Computed values

crystal & space group & functional & remark & ΔE_mix vs. I4/mmm SrGa4 and I4/mmm SrMg4 [meV per atom] \\
\hline
Ga3Mg5Sr2 & Amm2, orthorhombic & BEEF-vdW & doubtful: the cell and its end members may not have kept one structure & -101.0 \\